Formula; Symmetry; Case; Functional; Result
Al₃Ge₂MnY₃; P6̄2m; -; TM; "density of electronic states g(E) within roughly 0.4 eV on either side of the Fermi level 0.460 states/eV per atom; degree of spin polarisation around EF -41.99 %; maximum spin magnetic moment on a single atom 2.135 μ_B"
Ga₂Sc₅Te; Fmmm; -; TM; density of electronic states g(E) within roughly 0.4 eV on either side of the Fermi level 1.185 states/eV per atom
N₈Nb₃TaZr₄; Amm2; Oᵢ⁰ defect, 32-site supercell; HSEsol; density of electronic states g(E) within roughly 0.4 eV on either side of the Fermi level 0.271 states/eV per atom
Ba₃O₉Ru₂Sc; P3̄m1; K_Ba defect (site 1 of 2), site fraction 1/6; OFR2; "density of electronic states g(E) within roughly 0.4 eV on either side of the Fermi level 0.462 states/eV per atom; net μ_spin per cell 0.000 μ_B; maximum spin magnetic moment on a single atom 1.338 μ_B"
BiCdSc; P4/nmm; -; vdW-DF-cx; density of electronic states g(E) within roughly 0.4 eV on either side of the Fermi level 0.521 states/eV per atom
C₈Nb₂Si₃W₃; P3m1; Ga_Si defect (site 1 of 3), x_Ga = 16.7%; MS-B86bl; density of electronic states g(E) within roughly 0.4 eV on either side of the Fermi level 0.428 states/eV per atom
Pt2Si3; P63/mmc; -; r²SCAN+SOC; density of electronic states g(E) within roughly 0.4 eV on either side of the Fermi level 0.258 states/eV per atom
Pt₅Sn₂; P4/mmm; -; DFT-r2SCAN; density of electronic states g(E) within roughly 0.4 eV on either side of the Fermi level 0.251 states/eV per atom
PdRuSi₂Y; I4̄m2; -; r²SCAN+SOC; density of electronic states g(E) within roughly 0.4 eV on either side of the Fermi level 0.418 states/eV per atom
TaNbW2; P4/mmm; Zr substituting for Nb, 1 in 8; r²SCAN-L; density of electronic states g(E) within roughly 0.4 eV on either side of the Fermi level 0.832 states/eV per atom
In₃Sc₂Zn₃; Pmmm; Nb_Sc defect, x_Nb = 12.5%; r²SCAN+SOC; density of electronic states g(E) within roughly 0.4 eV on either side of the Fermi level 0.391 states/eV per atom
NbTa₃W₄; Pmmm; -; r²SCAN+SOC; density of electronic states g(E) within roughly 0.4 eV on either side of the Fermi level 0.754 states/eV per atom
Cu₄Ge₄Sc₃; Immm; -; r²SCAN+SOC; density of electronic states g(E) within roughly 0.4 eV on either side of the Fermi level 0.240 states/eV per atom
CN₅NbZr₅; P4/mmm; Nb_Zr⁰ defect (next to 1 C and 5 N), 48-site supercell; optB88-vdW; density of electronic states g(E) within roughly 0.4 eV on either side of the Fermi level 0.309 states/eV per atom
CoPt₂Rh₁₂; I4/m; -; HSE12s; "density of electronic states g(E) within roughly 0.4 eV on either side of the Fermi level 0.559 states/eV per atom; degree of spin polarisation around EF -63.07 %; maximum spin magnetic moment on a single atom 2.496 μ_B"
CrCo2Zn2; I4/mmm; neutral Zn vacancy, 25-atom cell; DFT-PBEsol; density of electronic states g(E) within roughly 0.4 eV on either side of the Fermi level 0.833 states/eV per atom